1. IrTe6Br3 (#167): HSE06+D3 cell volume per atom 29 A^3/atom
2. LiTiGa6 (#123): phonons alone in r²SCAN, at 300 K electron mean free path λ at 300 K (r2SCAN, with any SOC correction) 8.7 nm, intrinsic (phonon-limited) resistivity ρe-ph at T = 300 K (r²SCAN plus SOC correction, if any) 20.97 micro-ohm cm
3. Li2MgIn (Fm-3m): r²SCAN ρ 3.42 g/cm^3, energy above the lowest-energy combination of other phases 24 meV per atom, atomisation energy per atom 2.09 eV per atom, DOS at EF 0.29 per eV per atom
4. ordered Mg0.25Hg0.75Se (#215): r²SCAN elastic shear modulus 14 GPa, elastic modulus 39 GPa
5. CaGeTe2 (Pm): r²SCAN λ (r2SCAN, 0.05 holes/atom) 1.042, r2SCAN ωln for hole doping of 0.05 per atom 4.4 meV, superconducting critical temperature Tc at a hole doping of 0.05 per atom (anisotropic theory, r2SCAN) 3.9 K, r2SCAN-calculated critical temperature for superconductivity at a hole doping level of 0.05 per atom 3.8 K
6. Cs2HfS3 (Cmcm): r²SCAN+rVV10, harmonic minimum optical phonon frequency at q = 0 (r2SCAN, imaginary given as negative) 38 1/cm, r2SCAN wavenumber of the highest optical mode at Γ excluding the non-analytical term 397 1/cm, lowest wavenumber of the cell-doubling phonons calculated with r2SCAN (negative if imaginary) 21 1/cm, largest imaginary phonon frequency (r2SCAN, given as negative, 0 if none) 0 1/cm, highest phonon frequency calculated with r2SCAN 410 1/cm, first moment of the normalized r2SCAN phonon density of states 150 1/cm
7. RbCO2N4 (C2/c): a calculation of effective masses (r²SCAN on HSE06's structure, without spin-orbit coupling) splitting between the lowest and next conduction bands at the conduction band minimum 0.25 eV, minimum energy spacing between the highest and second-highest valence bands near the band edge 0.00 eV, mh* along the lightest direction 20.69 m_e, energy separation between the VBM and the opposite-spin valence band edge 0.00 eV, energy separation to the next band at the valence band maximum 0.11 eV
8. Y2Mo3Si4 (100) (#14): r²SCAN surface energy σ 1.6 J m-2
9. YHf2N3 (#164): r²SCAN phonon-limited resistivity at 300 K along the most conductive direction (r2SCAN) 14.83 micro-ohm cm
10. CuCrTeO6 (Pnn2), temperature: 300: r²SCAN+U (remark: without scattering by electrons or spins) phonon thermal conductivity κph in the direction where it is highest, from the Boltzmann equation with r2SCAN+U at 300 K 19.32 W/m·K, average κL at 300 K without isotope scattering (r2SCAN+U, phonon BTE) 17.98 W/m·K, BTE-calculated LTC along the a axis at 300 K using r2SCAN+U 16.24 W/m·K, κ_lat,b (300 K, BTE, r²SCAN+U) 17.36 W/m·K, κL along c at 300 K (r2SCAN+U, phonon BTE) 19.32 W/m·K
11. TbCuSn2 (#129): r²SCAN cell volume per atom 22 A^3/atom
12. C40 TiSi2 (P6222): r²SCAN coherence length ξ of the defect-free superconductor calculated with the r2SCAN functional 4937 nm, clean-limit London penetration depth (r2SCAN) 45 nm, λ⟨ω²⟩ (r2SCAN) 394 meV², Allen–Dynes logarithmic average frequency 31.4 meV
13. Zn3Mn9O16 (P-4m2): r²SCAN, with HSE06's ε∞ highest zone-centre phonon wavenumber with the longitudinal-optical (LO) correction 729 1/cm, birefringence in the static limit 0.0598
14. CaIrSn (#62): r²SCAN+rVV10 formation energy per atom -0.6 eV per atom
15. Ti8O13 (#148): r²SCAN+U+rVV10 site magnetic moment (max.) 0.62 μ_B, saturation magnetisation μ_0M_s 0.00 T, energy by which FM order is favored over the best competing order -8 meV per magnetic atom
16. Sc2HgN (P63/mmc): r²SCAN incompressibility 114 GPa